First-principles data

Crystal  Space group  Case  Theory  Remark  Magnetization M [μ_B/atom]  measured
cubic ZrFeCo4  F-43m  -  GGA-PBEsol  -  1.2  -
Mn4N  Pm-3m  +3% biaxial strain in the (110) plane, other dimensions held  LDA  doubtful  0.3  unstrained Mn4N (ε, Pm-3m): saturation moment per atom 0.234 μB (77 K)
tetragonal Co3Pt  I4/mmm  -  GGA-PBEsol  -  1.4  -
CsCl-type plutonium monoselenide  -  -  WC  -  3.0  -
cubic TiMnFeGa  P-43m  -  r²SCAN  doubtful  1.1  -
tetragonal URuGa5  P4/mmm  -  GGA-PBEsol  -  0.0  -
Ca2CrO4  I4/mmm  +4.5% shear strain between [110] and [001]  GGA-PBEsol  -  0.3  -
tetragonal Li2MnSnSe4  I-4  -1.5% biaxial strain in the (110) plane  r²SCAN  -  0.0  -
hexagonal HfFe6Ge4Si2  P6/mmm  -  HSE  -  0.0  -
monoclinic MnAu8Cu2  C2/m  +0.75% biaxial strain in the (100) plane  HSE  -  0.4  -
tetragonal ScNb4Fe5  P4/mmm  -  vdW-DF2  -  0.3  -
GGG (gadolinium gallium garnet)  -  -  HSE  -  1.1  -